F12MnSb2, isolated sheet
functional: GGA-PBEsol
ionization potential: 7.87 eV

CoFe3Mn3 [Cm], +0.5% biaxial strain in the (100) plane
functional: r²SCAN
remark: doubtful
density of states within about 0.2 eV of the Fermi level: 1.476 states/eV per atom
energy relative to the unstrained cell: 0.699 meV/atom
mean in-plane stress, positive in tension: 2.176 GPa

barium germanate (BaGeO3) [R32]
functional: GGA-PBE
formation energy: -1.81 eV/atom

C2ClSc3 [P-3m1]
functional: TASK
remark: doubtful
hole mass (harmonic mean over directions): 0.720 m_e